Calculated properties

Compound; Symmetry; Case; Method; non-dissociative N2 adsorption energy with the r2SCAN functional [eV]
CaCuAl2; Cmcm; (010) surface plane; r²SCAN; -0.71